ZrCuSb2 (space group Pmmn) was studied in r²SCAN, where its total magnetic moment per atom equals 0.00 μB/atom.